Simulation summary

We ran PBEsol + Landauer transport on the a fault with a vector of about [0.45 -0.41 0.5], which began as the Al-rich antiphase boundary on (2 1 0) with displacement vector 1/2[1 -1 1] in CsCl-type RuAl (remark: the same calculation in r2SCAN missed its lab check on pure metals' clean boundaries; it slid to another displacement vector as it relaxed) and found that its specific resistance is 1.92 fΩ m², its mean electron reflection probability is 72.0 % and its Landauer conductance per area is 0.3745 ×10¹⁵ S/m².
We ran PBE0-D3(BJ) on the gas-phase reaction Ba(thd)2 → Ba(thd) + thd (thd: 2,2,6,6-tetramethyl-3,5-heptanedionato) and found that its Ba-O distance to the leaving ligand in the reactant is 2.527 Å, its total Wiberg-Mayer bond order to the leaving ligand is 0.25, its Bader charge on the leaving ligand in the reactant is -0.86 e and its electronic dissociation energy to unrelaxed fragments is 519 kJ/mol.
We ran r2SCAN on an O atom (bonded to 1 Ga and 2 Zn; 3.01 Å from the defect) at an O vacancy holding one H (charge -1; as H on metal; the missing O was bonded to 1 In, 1 Ga and 1 Zn; nearest metals Zn at 1.8 Å, In at 2.3 Å, Ga at 2.8 Å, Zn at 3.2 Å and Ga at 3.5 Å) in amorphous In-Ga-Zn oxide (In:Ga:Zn = 1:3:2) (remark: such values missed their lab check; a learned potential made the glass; metals trap two of the electrons, and in HSE06 such forms are almost never as stable as charge +1; includes a lasting rearrangement of the glass) and found that its quadrupole coupling C_Q of ¹⁷O is 4.36 MHz and its field-gradient asymmetry η is 0.57.
When the clean TiN(100) surface after uptake of 11.2 H atoms/nm² (0.71 nm² cell) is calculated with r2SCAN+rVV10 (remark: a rebuilt layer, which a real surface needn't reach), the mean Bader charge (added H bonded to 1 N) is 0.38 e and the mean H-N bond length (added H bonded to 1 N) is 1.019 Å.
When the ligand substitution [Fe(H2O)6]³⁺ + C3H5O3⁻ → [Fe(C3H5O3)(H2O)4]²⁺ + 2 H2O in water (ligand, in any protonation state: L-lactate) is calculated with ωB97M-V/C-PCM//B3LYP-D4 with no outer waters (remark: the same calculation in ωB97M-V/SMD missed its lab check), the log10 of the binding constant at 25 °C is 24.1.
We ran r2SCAN on a silicon antisite on the carbon site complexed with chlorine on the carbon site (Si(C)–Cl(C)) in 4H-carborundum (4H polytype, charge +3, C1 symmetry, local vibrational mode: the highest of 2, in a phonon gap) (remark: its lab check passed, but had no case like this) and found that its harmonic wavenumber is 698 cm-1 and its harmonic wavenumber (³⁰Si in place of ²⁸Si at the defect's Si) is 688 cm-1.
We ran ωB97X-D3(BJ) on gaseous Ru(dmbd)(CO)3⁻ (doublet, rearranged, anion of: tricarbonyl(2,3-dimethylbutadiene)ruthenium) and found that its shortest Ru-C distance is 1.865 Å.
We ran scalar-relativistic PBE0 on a single gas-phase pair of neutral Ti and In atoms (lowest electronic state found, relative to the separate atoms) (remark: not checked against measurements) and found that its interaction energy (0.6 Å apart) is 1025.4 eV, its interaction energy (0.7 Å apart) is 585.5 eV, its interaction energy (0.8 Å apart) is 354.2 eV, its interaction energy (0.9 Å apart) is 225.7 eV, its interaction energy (1 Å apart) is 149.0 eV and its interaction energy (1.1 Å apart) is 100.1 eV.
When the gas-phase reaction WF6 + Si(OOH)(OSiH3)3 → W(OOSi(OSiH3)3)F5 + HF (second reactant: a molecular model of a hydroperoxide; surface modeled: silica) is calculated with transition-state theory with Eckart tunneling on PBE0-D3(BJ)//ωB97X-D3(BJ) (remark: not checked against measurements), the log10 of the rate constant in cm³ molecule⁻¹ s⁻¹ (100 °C, high-pressure limit) is -26.2, the log10 of the rate constant in cm³ molecule⁻¹ s⁻¹ (200 °C, high-pressure limit) is -24.1, the log10 of the rate constant in cm³ molecule⁻¹ s⁻¹ (300 °C, high-pressure limit) is -22.7 and the log10 of the rate constant in cm³ molecule⁻¹ s⁻¹ (400 °C, high-pressure limit) is -21.7.
When the reaction Ru(chd)(CO)3* → Ru(CO)3* + chd* on Ru(10-11) (chd: 1,3-cyclohexadiene) is calculated with RPBE//rev-vdW-DF2 (remark: the saddle has no imaginary mode on a rigid slab; the barrier may be too low, as DFT didn't follow the whole path; an earlier saddle may be higher), the activation barrier from the adsorbed reactant is 0.16 eV and the energy of the transition state relative to the gas-phase reactant is -1.41 eV.
We ran RPBE//r2SCAN+rVV10 on the etch step (*O)2SiF(OH) + HF(g) + HF(g) → (*O)SiF2(OH) + *OH + HF(g) (HF breaking the Si-O back bond, with a second HF as the proton's relay) on OH-covered SiO2 (0001) surface (α-quartz model) with 9.7 silanediol-type hydroxyls per nm², counted as OH (1.44 nm² cell) (remark: not checked against measurements) and found that its co-adsorption energy of both molecules before reaction (negative if bound) is -0.66 eV, its reaction energy (from the separated reactants to the separated products) is 0.31 eV, its reaction energy (from the separated reactants to the separated products, at the best site found) is -0.04 eV and its reaction energy (from the separated reactants to the adsorbed products, before desorption) is 0.07 eV.
When a single gas-phase pair of neutral Rb and Rh atoms (lowest electronic state found, relative to the separate atoms) is calculated with scalar-relativistic CCSD(T) (remark: not checked against measurements), the interaction energy (0.45 Å apart) is 3417.9 eV, the interaction energy (0.5 Å apart) is 2444.9 eV, the interaction energy (0.6 Å apart) is 1360.4 eV, the interaction energy (0.7 Å apart) is 816.9 eV, the interaction energy (0.8 Å apart) is 503.4 eV and the interaction energy (0.9 Å apart) is 307.7 eV.